DFT results

tetragonal CuAl2 (space group I4/mcm), freestanding (110) thin film (t = 0.99 nm), 9-atomic-layer slab with two Al-terminated surfaces, each cleaved 1.35 Å above the underlying Al layer, top side carrying an ordered F adlayer of 4.9 × 10¹⁴ atoms/cm² by r²SCAN → height of F above the film's highest atom 1.10 Å, shortest distance from adsorbed F to Al 1.85 Å
tetragonal MoSi2 (space group I4/mmm), freestanding (110) thin film (t = 1.81 nm), 8-atomic-layer slab, ordered F adsorption on the top side at a coverage of 5.6 × 10¹⁴ atoms/cm² by r²SCAN → height of F above the film's highest atom 1.66 Å, shortest distance from adsorbed F to Si 1.66 Å